DFT results

r²SCAN run on Ti6NbWFe4 (space group I4/mmm) finished: crystal density = 7.745 g/cm3, average nearest-neighbor distance = 2.595 angstrom, a-axis lattice constant = 4.191 angstrom, cell parameter along the c axis = 19.22 angstrom, mean distance between the niobium site and the 14 closest atoms = 2.931 angstrom
LDA run on Ag8Li (space group P-3m1), keeping the Ag8Cu lattice finished: electronic DOS in a window of about ±0.2 eV centered on the Fermi energy = 0.273 states/eV per atom